DFT results

| formula | symmetry | case | theory | remark | result |
|---|---|---|---|---|---|
| gas-phase reaction HfCpCl3 + Si(O)(OSiH3)2 → Hf(OSiCl(OSiH3)2)CpCl2 | - | second reactant: a molecular model of a silanone, which is an Si=O; surface modeled: silica | PBE0-D3(BJ)//ωB97X-D3(BJ) | not checked against measurements | ΔH_r(T = 298 K) -294.9 kJ/mol |
| gaseous Co(CO) | - | name: carbonylcobalt | ωB97X-D3(BJ) | - | harmonic wave number ν̃ of vibration 1 of 4 in order of increasing energy 359 cm-1; harmonic wave number ν̃ of vibration 2 of 4 in order of increasing energy 360 cm-1; harmonic wave number ν̃ of vibration 3 of 4 in order of increasing energy 519 cm-1; harmonic wave number ν̃ of vibration 4 of 4 in order of increasing energy 2064 cm-1 |
| reaction Co(acac)3* → Co(acac)2* + acac* on Co/Si-terminated CoSi(100) | - | acac: acetylacetonate | harmonic transition-state theory on RPBE//rev-vdW-DF2 | no saddle, and the path may rise further | log₁₀(k_−1/s⁻¹), reverse step, per site with θ = 1 for each reacting adsorbate, T = 300 °C -1.0; log₁₀ of the surface reaction probability per collision from the gas phase at 300 °C -18.6 |
| the reaction cyclo[C(CHC)CCHCHCH]* → cyclo[C(CHC)CCCHCH]* + H* on Ru(0001) | - | - | rev-vdW-DF2 | - | length of the breaking C-H bond in the transition state 1.63 Å; modulus of the imaginary harmonic frequency of the transition structure on a rigid slab 869 cm-1; net atomic Bader charges summed over the adsorbate in the transition state -1.14 e; ZPE(TS) − ZPE(reactant state) -0.11 eV |
| SiF3I adsorbed on Si-terminated hexagonal MoSi2(10-11) | - | - | RPBE//rev-vdW-DF2 | the same calculation in rev-vdW-DF2 missed its lab check | chemisorption or physisorption energy (negative if bound) 0.16 eV; formation energy relative to HF(g), SiH₄(g), HI(g) and H₂(g) -3.82 eV |
| gaseous GaMe3(NCMe) | - | name: (acetonitrile)trimethylgallium | binary-encounter-Bethe (BEB) theory on Hartree-Fock orbitals with an ωB97M-V threshold | not checked against measurements | k_iz (Maxwellian, T_e = 2 eV) 6.7e-16 m³/s; k_iz (Maxwellian, T_e = 3 eV) 4.5e-15 m³/s; k_iz (Maxwellian, T_e = 5 eV) 2.7e-14 m³/s; k_iz (Maxwellian, T_e = 10 eV) 1.3e-13 m³/s |
| mono-H-terminated Si(111), one H per top-layer Si | - | etch step (*Si)3SiH + H2O(g) → (*Si)3Si(OH) + H2(g) (H2O replacing H), 1.15 nm² supercell | RPBE//r2SCAN+rVV10 | r2SCAN+rVV10 missed its lab check on barriers | intrinsic activation energy (relative to the adsorbed reactant) 1.72 eV; E_TS − E_separated reactants 1.77 eV; reverse activation energy from the adsorbed products 2.15 eV; overall barrier including desorption (largest rise from any state to a later one) 1.77 eV |
| clean Mo(110) single-crystal surface | - | ordered monolayer of the phosphonic acid C8H19O3P (R-PO(OH)2 → RPO3H* + ½ H2, R = octyl), 1-molecule cell, 4.77 molecules/nm² | rev-vdW-DF2 | this kind of calculation missed its lab check; such changes were mostly too negative | coating-induced work function change -2.76 eV |
| CH₃C(N)NH₂(ads) → CH₃C(N)NH(ads) + H(ads) on the Co(0001) surface | - | - | harmonic transition-state theory on r2SCAN+rVV10//rev-vdW-DF2 | the same calculation in rev-vdW-DF2 missed its lab check on barriers | decadic logarithm of the forward rate coefficient in s⁻¹ at 200 °C 2.8; decadic logarithm of the forward rate coefficient in s⁻¹ at 300 °C 4.4; decadic logarithm of the forward rate coefficient in s⁻¹ at 400 °C 5.6; log₁₀(k_−1/s⁻¹), reverse step, per site with θ = 1 for each reacting adsorbate, T = 300 °C 1.6 |
| CHF3 adsorbed on bare monoclinic ZrO2(-111) | - | coverage 0.75 per nm², intact | ωB97M-V//r2SCAN+rVV10 | not checked against measurements | E_slab+ads − E_slab − E_ads,free -0.74 eV |
| clean RuAl(110) | - | surface Ru atom (bonded to 6 Al and 4 Ru, and to I of the adsorbate; level with the adsorbate-free surface's top heavy atom; one of 4 alike) beside intact adsorbed TiI4, adsorbed at an areal density of 1.00/nm² | PBEsol ΔSCF on r2SCAN+rVV10 geometries | its lab check passed, but had no case like this; partly dissociated, with a bond stretched by over 18%; at best metastable, as a reacted form is lower | ΔBE(Ru 3d5/2) vs. the substrate peak 0.03 eV |
| amorphous SiO2 with 4.1 OH per nm² | - | tetrakis(tert-butoxo)hafnium adsorbed on a full inhibitor layer of acetic acid (bound by AcOH + OH* → C2H3O2* + H2O; 3.4 per nm²), less one molecule per cell,, 1.45 nm² cell | ωB97M-V//r2SCAN+rVV10 | not checked against measurements; one patch of a glass that a learned potential made; the slab has a lower form | molecular adsorption energy (negative if bound) -1.22 eV |
| dissociation of adsorbed SiI₂N(CH₃)₂ into SiIN(CH₃)₂* and I* on Si-terminated t-WSi₂(112) (tetragonal) | - | - | rev-vdW-DF2 | not checked against measurements | reaction energy for separately adsorbed reactants and products -0.27 eV |
| N + Rh system (two neutral atoms in free space) | - | ΔE = E_pair − ΣE_atom, lowest electronic state identified | scalar-relativistic PBE0 | not checked against measurements | two-body interaction energy at 1 Å separation 28.92 eV; two-body interaction energy at 1.1 Å separation 14.01 eV; two-body interaction energy at 1.2 Å separation 5.517 eV; two-body interaction energy at 1.3 Å separation 0.805 eV; two-body interaction energy at 1.4 Å separation -1.706 eV; two-body interaction energy at 1.5 Å separation -2.963 eV |
| anatase TiO2 | I41/amd | Hf on Ti's site | r2SCAN with HSE06 band edges | a further charge may be stable | single stable charge state of the dopant 0.00 e |
| zinc blende InP | F-43m, #216 | germanium on the phosphorus site (Ge(P)) | HSE | - | nearest-neighbour Ge–In distance, charge state 0 2.56 Å; Ge displacement from the ideal lattice site, charge state 0 0.04 Å; nearest-neighbour Ge–In distance, charge state -1 2.55 Å; Ge displacement from the ideal lattice site, charge state -1 0.02 Å |